{"formula": "one gold atom on a suspended hexagonal BN single layer with one boron monovacancy", "xc": "HSE06+rVV10 on r²SCAN+rVV10 geometries", "remark": "not checked against measurements; assumes that the spin changes freely; leaving the opening costs more", "energy barrier for passing through the monolayer from the landing site [eV]": 0.83}
{"formula": "gaseous WF6(NH3)", "xc": "PBE0-D3(BJ)", "permanent electric dipole moment [D]": 5.44, "HOMO energy level [eV]": -10.84, "theoretical ΔE_HOMO-LUMO [eV]": 7.40, "zero-point vibrational energy (ZPVE) [kJ mol⁻¹]": 144.8, "S°(298 K) [J/(mol K)]": 411, "harmonic frequency of the strongest IR band [1/cm]": 670}
{"formula": "electron-impact fragmentation of CoF2(NH2) gas into the cation CoF(NH2)⁺ and the atomic anion F⁻", "xc": "B2GP-PLYP-D3(BJ)//ωB97X-D3(BJ)", "remark": "not checked against measurements; a ground state's spin is unsure", "thermodynamic threshold energy at 0 K [eV]": 9.18}
{"formula": "a free-standing (110) film of 7 cation layers cut from rock salt (Fm-3m) ZnO", "case": "bare", "xc": "one-shot HSE06 on r²SCAN+rVV10 orbitals and geometries", "remark": "not checked against measurements; it may have no barrier to the lower form; only metastable; the k-mesh can miss a band edge", "bulk-referenced electron affinity (average of the two surfaces) [eV]": 3.95}
{"formula": "a-In–Ga–Zn–O with cation ratio In:Ga:Zn = 3:2:1", "case": "In atom (bonded to 6 O; 3.08 Å from the defect) at interstitial H (charge -1; as H on metal; nearest metals Ga at 1.8 Å, In at 2.0 Å, Zn at 2.4 Å, In at 2.5 Å and Ga at 2.8 Å)", "xc": "r²SCAN", "remark": "not checked against measurements; a learned potential made the glass; usually not the lowest form at this charge; includes a lasting rearrangement of the glass; without the cell's charged background, about 0.2 eV higher per unit of positive charge; with the core hole its sign may differ", "initial-state In 1s core-level shift (CLS) from the mean In binding energy in the defect-free film [eV]": 0.06, "initial-state contribution to the In 1s binding energy shift, referenced to the same atom with no defect present [eV]": -0.10}
{"formula": "NH2 adsorbed on Mo(110)", "case": "supercell area of 1.12 nm²", "xc": "rev-vdW-DF2", "work function Φ at 0.9 nm⁻² [eV]": 4.52, "q_Bader per adsorbate (average, 0.9 nm⁻²) [e]": -0.51, "work function Φ at 3.6 nm⁻² [eV]": 3.75, "q_Bader per adsorbate (average, 3.6 nm⁻²) [e]": -0.53, "work function Φ at 5.3 nm⁻² [eV]": 3.30, "q_Bader per adsorbate (average, 5.3 nm⁻²) [e]": -0.54}
{"formula": "cubic rocksalt (B1) Al0.75Sc0.25N with 8.33% lutetium substitution on the cation sublattice", "case": "0 GPa, Al32Sc12Lu4N48 quasirandom supercell, single configuration", "xc": "HSE06 on r²SCAN+rVV10 geometries", "remark": "this method missed its lab check", "theoretical band gap E_g (counting any defect levels) [eV]": 2.36}
{"formula": "one Sb atom on free-standing monolayer 1H-MoS2 with O in place of both S atoms of one column", "xc": "rev-vdW-DF2 on r²SCAN+rVV10 geometries", "remark": "the same calculation in r2SCAN+rVV10 missed its lab check", "binding energy at the most stable site, relative to the free atom (positive = bound) [eV]": 0.42, "energy at the most stable site relative to an adatom on the pristine sheet [eV]": 0.08}